Calculated properties

hexagonal lanthanum oxide (P-3m1), Sr-H pair (Sr_La–H_i), charge -1, spin 1/2, about Cs symmetry, nucleus: La with 7 O at 2.32 to 2.77 Å, 4.78 Å from the atom with the most spin, mean of 2 alike / PBEsol on HSE06 geometries (remark: this charge is never the stable one; the isotropic part lacks core polarization) / ¹³⁹La isotropic hyperfine coupling constant 29.6 MHz / lanthanum-139 axial hyperfine parameter b (with A∥ = a + 2b) 5.24 MHz